{"formula": "OH-terminated amorphous InGaZnO4 (6.9 OH nm⁻²)", "case": "surface Ga atom (bonded to 3 O, and to C of the adsorbate; 2.0 Å below the adsorbate-free surface's top heavy atom) beside reacted AlEt3 (split into C4H10Al (on O) and C2H5 (on Ga)), θ = 0.86 nm⁻²", "xc": "PBEsol ΔSCF on r2SCAN+rVV10 geometries", "remark": "its lab check passed, but had no case like this; one small patch, and a learned potential made the glass; the surface is metastable, as it has a lower form; its calibration, in a metal, may not carry over; other products may be lower", "core-level Ga 2p3/2 binding energy (from the vacuum level of the adsorbate-free surface, calibrated to one measured line) [eV]": 1121.41}